Q: What does r2SCAN give for trigonal WFeP8 in P-31c?
A: The real part of the dielectric constant at a wavelength of 633 nm is 18 and the Im(ε) at 633 nm is 15.

Q: What does r2SCAN+rVV10 give for Ag2CdGeTeSe3 in Cm?
A: The bulk modulus B_0 is 47 GPa.

Task: estimate the r2SCAN result for Fr2NaCuF6 in Fm-3m.
Answer: net magnetic moment μ 0.0 μB/atom

Task: estimate the r2SCAN result for HfTi2Ni2Pd2As4 in Pm.
Answer: Hf 5d PDOS at E_F (states/eV/Hf atom) 0.19, Ti 3d PDOS at E_F (states/eV/Ti atom) 0.49, Ni 3d PDOS at E_F (states/eV/Ni atom) 0.17, Pd 4d PDOS at E_F (states/eV/Pd atom) 0.073, As 4s PDOS at E_F (states/eV/As atom) 0.005 and As 4p PDOS at E_F (states/eV/As atom) 0.068

Task: estimate the r2SCAN result for monoclinic Co3Sb5As in P2/m.
Answer: Bader partial charge averaged over Co sites -0.14 e, Bader partial charge averaged over Sb sites 0.14 e and Bader partial charge averaged over As sites -0.25 e

Task: estimate the r2SCAN result for orthorhombic Sr2TbCu2GaO7 in Ima2.
Answer: elastic modulus c44 70.5 GPa, elastic modulus c55 51.1 GPa and elastic modulus c66 54.6 GPa

Task: estimate the r2SCAN result for Sc2Mg2Pt3 in R-3m.
Answer: shear modulus G 41.9 GPa, elastic modulus (E) 111 GPa, lateral contraction ratio ν 0.33, crystallographic density D_x 9.28 g cm⁻³, bulk modulus 108 GPa and universal anisotropy 0.32

Q: What does r2SCAN give for cubic Ba6Sr2NiRh in Fm-3m?
A: The principal EFG component V_zz at the Ba site is -5.66 ×10²¹ V/m², the η of the EFG at Ba is 0.00, the size of the Ba NMR quadrupolar coupling C_Q is 32.3 MHz, the highest Ba NQR frequency is 16.2 MHz, the principal EFG component V_zz at the Sr site is 0.00 ×10²¹ V/m² and the principal EFG component V_zz at the Ni site is 0.00 ×10²¹ V/m².

Task: estimate the r2SCAN result for monoclinic PbTcO4 in P21/c.
Answer: O 2p orbital occupancy per atom 4.8 and centre of gravity of the occupied O 2p states with respect to the Fermi energy -4.81 eV

Task: estimate the r2SCAN+rVV10 result for PbPdPaSe3 in P21/m.
Answer: a-axis electron effective mass 0.87 m₀, electron effective mass m_e* along the b direction 1.4 m₀ and electron effective mass perpendicular to the ab plane 3.0 m₀

Q: What does r2SCAN+rVV10 give for orthorhombic RbLuMgSe3 in Cmcm?
A: The formation energy is -1.8 eV/atom.

Q: What does r2SCAN give for RbAl(SeO3)(SeO4) in R-3m?
A: The energy separation between the two highest valence bands is 0.01 eV.

Q: What does r2SCAN+U give for triclinic BiFeO(AsO4) in P-1?
A: The Bi 6s orbital occupancy per atom is 1.7, the centroid of the occupied Bi 6s PDOS (E_VBM = 0) is -9.61 eV, the Bi 6p orbital occupancy per atom is 1.4, the centroid of the occupied Bi 6p PDOS (E_VBM = 0) is -5.05 eV, the Fe 3d orbital occupancy per atom is 6.2 and the centroid of the occupied Fe 3d PDOS (E_VBM = 0) is -3.26 eV.

Task: estimate the r2SCAN result for tetragonal Sc4NbCo5 in P4/mmm.
Answer: bulk modulus B_0 114 GPa

Q: What does r2SCAN give for YPd2Sn in Fm-3m?
A: The abs. cross section per particle volume (small sphere in water, 400–700 nm) is 24 μm²/μm³ and the abs. cross section per particle volume (small sphere in water, 700–1350 nm) is 6.1 μm²/μm³.

Task: estimate the r2SCAN+rVV10 result for Ho2CdS4 in Fd-3m.
Answer: ratio of bulk to shear moduli (K/G) 3.03, longitudinal acoustic velocity 4.37 km/s, v_t 2.09 km/s, v_m 2.35 km/s, Debye temperature T_D 240 K and minimum lattice thermal conductivity 0.56 W/m-K